{"compound": "amorphous In-Zn oxide (In:Zn = 1:5)", "system": "O atom (bonded to 4 Zn; 3.68 Å from the defect) at interstitial H (charge +1; as a hydroxyl; nearest metals Zn at 2.2 Å, Zn at 2.4 Å, Zn at 2.5 Å, Zn at 2.6 Å and Zn at 3.0 Å)", "method": "DFT (r2SCAN)", "remark": "not checked against measurements; a learned potential made the glass; includes a lasting rearrangement of the glass; without the cell's charged background, about 0.2 eV higher per unit of positive charge; with the core hole its sign may differ", "initial-state O 1s binding-energy shift (relative to its element's mean in the defect-free film) [eV]": -0.12, "initial-state O 1s binding-energy shift (relative to the same atom without the defect) [eV]": 0.01}
{"compound": "Ge", "system": "substitutional Pd, spin magnetic moments of 1 and 0 μB in charge states -1 and -2, respectively", "method": "DD-r2SCAN", "remark": "the spin is unsure", "mass-weighted displacement ΔQ between the charge states (-1/-2) [amu^½ Å]": 3.47, "largest displacement of an atom between the charge states (-1/-2) [Å]": 0.19}
{"compound": "homogeneous gas reaction in which MoO₂(CH₃)Cl and Al(CH₃)₃ swap ligands to yield MoO₂(CH₃)₂ and Al(CH₃)₂Cl", "method": "ωB97X-D3(BJ)", "Mo-Cl distance (reacting bond in the first reactant) [Å]": 2.25, "Mo-Cl Mayer bond order (reacting bond in the first reactant)": 0.98, "Hirshfeld charge on the Mo in the first reactant [e]": 0.89, "Al-C distance (reacting bond in the second reactant) [Å]": 1.96, "Al-C Mayer bond order (reacting bond in the second reactant)": 1.05, "Hirshfeld charge on the Al in the second reactant [e]": 0.59}
{"compound": "tetragonal Ti₂N", "space_group": "#136", "system": "Cr diffusing by the vacancy mechanism, occupying the Ti lattice site, associated with a missing Ti atom", "method": "RPBE on r2SCAN geometries", "remark": "the same calculation in r2SCAN missed its lab check", "activation energy of diffusion at a fixed vacancy concentration [eV]": 2.09}
{"compound": "hydrolysis of Si-O in Si(OH)₂F-OH by water with H₃PO₄ assisting, in aqueous solution", "system": "microsolvated by 3 extra waters, 1 mol/L etchant, associative route", "method": "LC-ωPBE-D3(BJ)/SMD//B3LYP-D4", "remark": "this method missed its lab check", "Gibbs energy barrier at 25 °C (largest rise from the reactants or any minimum reached first) [kJ/mol]": 56.5, "log10 of the Eyring rate per bond in s⁻¹ (25 °C, 1 mol/L of etchant)": 2.9}
{"compound": "monoclinic HfO₂", "space_group": "#14", "system": "defect pair of interstitial Cu and Al on the Hf site, in the q = 0 charge state", "method": "DFT (r2SCAN)", "remark": "such values missed their lab check, which had only other elements", "initial-state Hf 4f binding-energy shift from the perfect crystal (one atom 3.8 Å from the defect's centre) [eV]": 0.07}
{"compound": "reaction OH* → H* + O* on Al/Rh-terminated RhAl(110) precovered with 5.9 Al(CH3) per nm²", "system": "1.01 nm² of surface per periodic cell", "method": "optB88-vdW//rev-vdW-DF2", "remark": "not checked against measurements; the surface itself rearranges; an adsorbed state may be short-lived", "reaction energy (each species adsorbed separately) [eV]": 1.39}
{"compound": "MgO", "system": "defect pair of interstitial H and Ga on the Mg site, charge -1, spin 1/2, about C3v symmetry, nucleus: Mg with 1 H at 1.84 Å and 6 O at 2.11 to 2.25 Å, 2.88 Å from the atom with the most spin, mean of 3 alike", "method": "hybrid DFT (HSE06)", "remark": "this charge is never the stable one", "quadrupole coupling eQVzz/h of ²⁵Mg [MHz]": -3.42, "field-gradient asymmetry η": 0.08, "net spin on the atom (in its Voronoi cell) [electrons]": 0.004, "net s spin on the atom (in its PAW sphere) [electrons]": 0.001, "net p spin on the atom (in its PAW sphere) [electrons]": 0.002, "net d spin on the atom (in its PAW sphere) [electrons]": 0.001}
{"compound": "V_O+H+F near the interface of amorphous SiO₂ on amorphous InGaZnO₄", "system": "in the amorphous SiO₂, 1.6 Å away from interface 1", "method": "HISS", "remark": "one site in one model; not checked against measurements", "binding energy (positive if bound) relative to a free H atom and a free F atom (charge 0 before and after) [eV]": 7.96}
{"compound": "amorphous phase of In-Ga-Zn-O with 1:1:4 cation stoichiometry", "system": "Zn atom (bonded to 4 O; 2.71 Å from the defect) at an O vacancy with one H 4.2 Å away (charge -1; as H on metal; the missing O was bonded to 4 Zn; the metals nearest to the vacant site are Zn at 1.5 Å, Zn at 1.7 Å, In at 2.1 Å, Zn at 2.7 Å and Zn at 3.3 Å)", "method": "DFT (r2SCAN)", "remark": "not checked against measurements; a learned potential made the glass; it may ionize in a larger cell; metals trap two of the electrons, and in HSE06 such forms are almost never as stable as charge +1; without the cell's charged background, about 0.2 eV higher per unit of positive charge; with the core hole its sign may differ", "initial-state Zn 1s binding-energy shift (relative to its element's mean in the defect-free film) [eV]": -0.03, "initial-state Zn 1s binding-energy shift (relative to the same atom without the defect) [eV]": 0.07}
{"compound": "Pt(111), with a quarter layer of O in fcc hollows (2×2)", "system": "O atom (in C9H9O3Ru; bonded to C; O-C 1.17 Å; one of 2 alike) of the adsorbed product of the step Ru(dmbd)(CO)3 → C9H9O3Ru* + H* (Ru(dmbd)(CO)3 dissociates at a C-H bond of one of the diene's methyls; dmbd = 2,3-dimethylbutadiene), coverage 0.94 per nm²", "method": "PBEsol ΔSCF on r2SCAN+rVV10 geometries", "remark": "its lab check passed, but had no case like this; the program warned about the relaxation's electronic state; the product may have lower forms", "core-level O 1s binding energy (from the Fermi level, calibrated to one measured line) [eV]": 531.08}
{"compound": "ZnInGaO4", "space_group": "R3m", "system": "As on In's site, ordered model, charge +2, no free-carrier scattering, 1e20 defects/cm³, 300 K, relaxation-time approximation", "method": "r2SCAN + T-matrix and Boltzmann transport", "remark": "this method missed its lab check on dopants that give free carriers; the defect's scattering is probably a little low; the real, disordered material conducts heat much less well", "phonon mean free path (below which 50% of the heat is carried) [nm]": 200}